DFT results

Crystal	Case	Functional	Remark	Result
amorphous Al$_2$O$_3$ with a surface OH density of 7.2 nm⁻²	surface O atom (bonded to 3 Al; accepting an H bond from O; 2.9 Å below the adsorbate-free surface's top heavy atom) beside intact adsorbed AlHMe2, areal coverage of 0.90 per square nanometer	r2SCAN ΔSCF on r2SCAN+rVV10 geometries	its lab check passed, but had no case like this; one small patch, and a learned potential made the glass; the surface is metastable, as it has a lower form; a bond of the surface opens	O 1s XPS peak position on a binding-energy scale zeroed at the adsorbate-free surface's vacuum level and calibrated with one measured line 535.90 eV; binding energy offset of the oxygen 1s photoemission peak from the substrate's own peak -0.13 eV; O 1s XPS shift due to initial-state effects, measured from the substrate's own peak -0.20 eV; core-hole screening contribution to the O 1s BE shift relative to the substrate signal 0.07 eV
Si	Se–As complex ($\mathrm{Se_{Si}}$–$\mathrm{As_{Si}}$), overall spin moment 0 μB when the defect charge is +1, 1 μB when it is 0	DD-r2SCAN	such values missed their lab check	vertical emission energy for radiative electron capture at charge state +1 0.18 eV; vertical electron photoionization energy of the defect in charge state 0 0.25 eV; E$_{em}$ for hole capture at q = 0 (vertical, if radiative) 0.90 eV; vertical optical ionization energy, hole to the valence band, initial charge state +1 0.97 eV